DFT results

second transition state in the aqueous oxidation of the Si-Ge bond of SiH2(GeH3)-GeH3 (a cluster model of SiGe) by ClO⁻, 3 further explicit waters, etchant at 1 mol/L, multistep oxidation; at this point: Ge-O forms, Si-Ge breaks and O-Cl breaks by ωB97M-V/SMD//B3LYP-D4 → Wiberg bond index (WBI) for the Si-Ge bond to the departing group 0.79, net atomic charge of the silicon centre from intrinsic atomic orbitals 0.60 e, leaving Ge atom charge (IAO) 0.17 e
second transition state for hydrolysis of the Si–Ge bond in the SiGe cluster model Si(GeH₃)(OH)₂-GeH₃ in water, 3 further explicit waters, in pure water, associative path; at this point: Si-Ge breaks by ωB97M-V/SMD//B3LYP-D4 → Wiberg bond index (WBI) for the Si-Ge bond to the departing group 0.38, net atomic charge of the silicon centre from intrinsic atomic orbitals 1.41 e, leaving Ge atom charge (IAO) -0.26 e
first intermediate in the aqueous cleavage of the Si-Ge bond of Si(OSiH3)3-GeH3 (a cluster model of SiGe under its native oxide) by F⁻, 3 further explicit waters, etchant at 1 mol/L, associative path; at this point: adduct by ωB97M-V/SMD//B3LYP-D4 → Wiberg bond index (WBI) for the Si-Ge bond to the departing group 0.85, net atomic charge of the silicon centre from intrinsic atomic orbitals 1.57 e, leaving Ge atom charge (IAO) 0.12 e, Wiberg bond index of the newly formed Si–F bond 0.45
first saddle point on the reaction path for Si–Ge bond rupture by HF in water-solvated SiH(GeH₃)(SiH₃)-GeH₃ (cluster model for SiGe), 3 further explicit waters, etchant at 1 mol/L, associative path; at this point: Si-F forms and 2 H transfers by ωB97M-V/SMD//B3LYP-D4 → Wiberg bond index (WBI) for the Si-Ge bond to the departing group 0.76, net atomic charge of the silicon centre from intrinsic atomic orbitals 0.41 e, leaving Ge atom charge (IAO) 0.01 e, Wiberg bond index (WBI) for the incipient Si–F bond 0.26